KTaO3 in Pm-3m, -3.6% biaxial strain in the (001) plane by WC (remark: doubtful) -> reciprocal of the direction-averaged inverse hole effective mass 1.407 m_0
ZnCdS₂ in P-4m2 by PBEsol -> reciprocal of the direction-averaged inverse hole effective mass 0.311 m_0
rock-salt cesium fluoride, under an applied pressure of 4 GPa by PBEsol -> reciprocal of the direction-averaged inverse hole effective mass 1.486 m_0
zinc-blende ZnS in F-43m, +1.5% uniaxial strain along [001] by TASK -> reciprocal of the direction-averaged inverse hole effective mass 0.467 m_0; vs experiment: unstrained ZnS (zincblende, F-43m): hole mass 0.59 m_e (300 K)
O3-RhNaO₂ in R-3m, under biaxial strain of -1.5% in the (0001) plane by revPBE -> reciprocal of the direction-averaged inverse hole effective mass 3.847 m_0, elastic strain energy 4.682 meV atom⁻¹, average of the two in-plane principal stresses (tension taken as positive) -4.227 GPa
B₂NP in P-4m2, under biaxial strain of -0.5% in the (001) plane by LDA -> reciprocal of the direction-averaged inverse hole effective mass 0.310 m_0
AlGaPSb in Pmm2 by PBE+D3(BJ) -> reciprocal of the direction-averaged inverse hole effective mass 0.162 m_0
BAlP₂ in R3m by PBEsol -> reciprocal of the direction-averaged inverse hole effective mass 0.347 m_0